Simulation summary

At the LDA level, the (110) surface of NiSi [Pmmn] (6.6 Å film) shows a WF of 4.97 eV. Experimentally, NiSi (Pnma) has a work function of 4.84 eV.
According to r2SCAN+D3(BJ), a (100) slab of Pb3Sr2 [No. 127] (film thickness 12.6 Å) has a WF of 3.10 eV.
At the GGA-PBE level, a thin (001)-oriented layer of Cu3Ni2 (~13 Å thick ({110} of the parent cubic lattice), outermost Ni replaced by Co) shows a WF of 4.37 eV.
According to WC, a (111) slab of fcc nickel (film thickness 10.2 Å) has a WF of 5.21 eV. In the lab, the (111) surface of Ni (Fm-3m) shows a work function of 5.22 eV (fcc, single crystal, (111) face, thermionic emission).
According to GGA-PBE, the (110) surface of B2 ScAg [Pm-3m] (7.3 Å film) has a WF of 3.52 eV.
At the PBEsol+SOC level, a freestanding sheet of MoTaTe4 shows a WF of 4.93 eV.
According to GGA-PBEsol, a (111) slab of face-centered cubic tin (film thickness 11.2 Å) has a WF of 4.21 eV. Measurements on Sn (I41/amd) find a work function of 4.5 eV.
According to revPBE, the (10-10) surface of CoNi2Si6 [P-3m1] (13.2 Å film) has a WF of 4.52 eV.
At the GGA-PBE level, a (11-20) slab of AlCoNi [No. 156] (film thickness 5.2 Å) shows a WF of 4.01 eV.
At the GGA-PBEsol level, a (10-10) slab of magnesium plumbide [No. 164] (film thickness 5.9 Å) shows a WF of 3.52 eV.
According to LDA, a thin (111)-oriented layer of tungsten (ca. 7 Å thick, outermost tungsten exchanged for niobium) has a WF of 3.71 eV.
At the GGA-PBE level, a (0001) slab of corundum-type titanium(III) oxide (film thickness 6.9 Å) shows a WF of 2.96 eV. When Ti2O3 (R-3c) is measured, the work function is 3.9 eV (single crystal, (10-12) face, UHV cleaved).
At the GGA-PBE level, a (100) slab of BOW4 [No. 119] (film thickness 4.4 Å) shows a WF of 4.18 eV.
According to r²SCAN, a (11-20) slab of C2TaV [No. 166] (film thickness 6.2 Å) has a WF of 4.23 eV.
According to r²SCAN, a (11-20) slab of Au2IrPt [No. 187] (film thickness 6.9 Å) has a WF of 5.05 eV.
According to GGA-PBEsol, a (111) slab of L12 Fe3Ni (film thickness 6.0 Å) has a WF of 5.08 eV.
At the PBE+D3(BJ) level, a freestanding sheet of Pt3SSe5 [No. 157] (3-layer slab) (remark: doubtful) shows a WF of 4.91 eV.
At the GGA-PBE level, a thin (110)-oriented layer of ordered Hg0.5Mg0.5S (~11 Å thick ({100} of the parent cubic lattice), outermost Hg replaced by Pb) shows a WF of 3.71 eV.
At the r²SCAN level, a (010) slab of N2TaZr [No. 12] (film thickness 6.1 Å) shows a WF of 3.82 eV.
According to WC, a (110) slab of MoNW [No. 109] (film thickness 4.5 Å) has a WF of 4.25 eV.
According to GGA-PBE, a (0001) slab of C40 tantalum disilicide (film thickness 10.9 Å) has a WF of 4.18 eV. Experiment gives TaSi2 (P6222) a work function of 4.71 eV (298 K).
At the PBEsol+U level, a (100) slab of O4RuTi [No. 65] (film thickness 6.5 Å) shows a WF of 5.76 eV.
According to GGA-PBEsol, the (100) surface of AgIn [C2/m] (9.6 Å film) (remark: doubtful: the k-mesh, or the interpolation on it, may be too coarse) has a WF of 4.18 eV.
At the GGA-PBE level, a thin (0001)-oriented layer of cobalt (slab thickness of about 14 Å) shows a WF of 4.92 eV.
At the GGA-PBE level, a (110) slab of ordered Hf0.5Ti0.5N [No. 123] (film thickness 6.6 Å) shows a WF of 2.47 eV.
According to revPBE+D3(BJ), the (0001) surface of Mg3Au [P63/mmc] (8.5 Å film) has a WF of 3.15 eV.
According to WC, a (0001) slab of NiPt2 [No. 164] (film thickness 6.5 Å) has a WF of 5.46 eV.
According to GGA-PBEsol, a (001) slab of GeSiTi [No. 13] (film thickness 6.0 Å) has a WF of 4.70 eV.
At the r²SCAN level, a thin (001)-oriented layer of chromium (ca. 10 Å thick, outermost chromium exchanged for iron) (remark: doubtful) shows a WF of 4.13 eV.
At the optB88-vdW level, the (001) surface of marcasite FeTe2 [Pnnm] (9.6 Å film) shows a WF of 4.61 eV.
At the LDA level, a (100) slab of NiSi2Ti [No. 31] (film thickness 5.7 Å) shows a WF of 4.61 eV.
At the vdW-DF level, a (11-20) slab of AgAu [No. 166] (film thickness 4.3 Å) shows a WF of 4.75 eV.